non-crystalline SiO2 carrying 4.1 OH per nm² of surface, C atom (in C16H41HfN4; bonded to 2 H, N and C; C-N 1.45 Å, C-C 1.52 Å; one of 5 alike) of reacted Hf(NEt2)4 (turned into C16H41HfN4 (with H from the slab, on O)), 0.34 nm⁻² coverage
functional: PBEsol ΔSCF on r2SCAN+rVV10 geometries
remark: not checked against measurements; one small patch, and a learned potential made the glass; the surface is metastable, as it has a lower form; other products may be lower
core-level C 1s binding-energy shift (relative to C bonded to 2 H, N and C in gaseous Hf(NEt2)4, a mean over 8 such atoms): -0.06 eV